First-principles data

compound; space group; case; theory; result
Pt3 Ru7; Amm2; -2.4% uniaxial strain parallel to [001]; PBEsol; "longest distance from Pt to its first shell of neighbours 2.739 Å; mean transverse strain 0.670 %"
Ni1 Pt1 Si2; Pmn2₁; -; PBE; longest distance from Pt to its first shell of neighbours 2.837 Å
ordered PtGe₀.₂₅Si₀.₇₅; Pm; -0.8% uniaxial strain parallel to [010]; PBE; "longest distance from Pt to its first shell of neighbours 3.049 Å; mean transverse strain 0.312 %"
Pd1 Pt1 Si2; Pmn2₁; -0.5% uniaxial strain parallel to [100]; PBEsol; "longest distance from Pt to its first shell of neighbours 2.890 Å; mean transverse strain 0.198 %"